Calculated properties

Crystal; Functional; Lowest optical phonon at the zone centre (negative if imaginary) [cm⁻¹]
matlockite (PbFCl); r2SCAN; 45.49